Simulation summary

## Ge3 Ir2 (R-3c)
DFT-r2SCAN results
density: 11.11 g/cm³
energy above competing phases: 79 meV/atom
cohesive energy: 5.42 eV/atom
states at Fermi level: 0.61 per eV per atom

## Sc1 Se3 Si1 (P-31m)
DFT-r2SCAN results
density: 4.02 g/cm³
energy above competing phases: 5 meV/atom
cohesive energy: 4.47 eV/atom

## B4 La2 O9 (P-1)
DFT-r2SCAN results
density: 4.99 g/cm³
energy above competing phases: 8 meV/atom
cohesive energy: 6.94 eV/atom

## ThMnAl (Imma)
DFT-r2SCAN results
density: 8.33 g/cm³
energy above competing phases: -18 meV/atom
cohesive energy: 4.55 eV/atom
states at Fermi level: 0.87 per eV per atom

## Magnéli phase V5O9 (P-1)
r2SCAN+U results
density: 4.67 g/cm³
energy above competing phases: 1 meV/atom
states at Fermi level: 0.12 per eV per atom

## scheelite-type barium tungstate (I4_1/a)
r2SCAN+rVV10 results
density: 6.45 g/cm³
energy above competing phases: -67 meV/atom
cohesive energy: 6.57 eV/atom
observed: density 6.4 g/cm³ (tetragonal)

## post-perovskite calcium tin oxide
DFT-r2SCAN results
density: 5.64 g/cm³
energy above competing phases: 32 meV/atom
cohesive energy: 5.21 eV/atom
observed: CaSnO3 (perovskite type, Pnma): density 5.572 g/cm³ (X-ray cell volume)

## Au1 Cd1 Cs1 S2 (Cmme)
DFT-r2SCAN results
density: 5.84 g/cm³
energy above competing phases: -12 meV/atom
cohesive energy: 3.10 eV/atom

## In1 S3 Sc1 (Cmc2_1)
optB86b-vdW results
density: 3.66 g/cm³
energy above competing phases: 51 meV/atom

## Hf8 O48 Os1 Ti15 (P1)
DFT-r2SCAN results
density: 6.22 g/cm³
energy above competing phases: 46 meV/atom
cohesive energy: 7.03 eV/atom

## Pt1 W1 (P4/mmm)
DFT-r2SCAN results
density: 20.58 g/cm³
energy above competing phases: 98 meV/atom
cohesive energy: 6.99 eV/atom
states at Fermi level: 0.70 per eV per atom

## chalcopyrite lithium indium telluride
r2SCAN+rVV10 results
density: 4.77 g/cm³
energy above competing phases: -33 meV/atom
cohesive energy: 3.05 eV/atom
observed: density 4.87 g/cm³ (tetragonal)

## angelellite (Fe4O3(AsO4)2)
r2SCAN+U results
density: 4.77 g/cm³
energy above competing phases: -2 meV/atom
observed: density 4.867 g/cm³ (angelellite)

## Zr2Fe3Si (Cmcm)
DFT-r2SCAN results
density: 7.11 g/cm³
cohesive energy: 5.44 eV/atom
states at Fermi level: 0.701 per eV per atom

## 2H-BaMnO3 (P63/mmc)
r2SCAN+U results
density: 5.83 g/cm³
energy above competing phases: -25 meV/atom
observed: BaMnO3 (β, hexagonal, P63/mmc): density 6.07 g/cm³ (pycnometry)

## S1 Sb2 Te2 (R-3m)
r2SCAN+rVV10 results
density: 5.85 g/cm³
energy above competing phases: 5 meV/atom
cohesive energy: 2.90 eV/atom